ωB97X-D3(BJ) predicts that the exit-channel complex of the gas-phase MoOF₄ + SiH(CH₃)₃ → MoH(O)F₃ + SiF(CH₃)₃ ligand exchange (singlet state) has a ΔS(298 K, 1 bar) relative to separated reactants of -140.2 J/(mol K) and an overall charge on the first reactant's atoms by Hirshfeld (stockholder) partitioning of -0.18 e.